Calculated properties

yttrium monochloride [No. 166]; LDA (VWN); calculated band gap 0.00 eV
CdTe, (10-10) film, about 12 Å thick, with Se for the outermost Te; HSE06@PBE; calculated band gap 1.86 eV
Al3PN2 (110) surface [No. 36], 15.1 Å thick film; PBE0@PBE; calculated band gap 3.98 eV
SnSi3 (100) surface [No. 12], slab thickness 13.2 Å, H-passivated; HSE06@PBE; calculated band gap 1.45 eV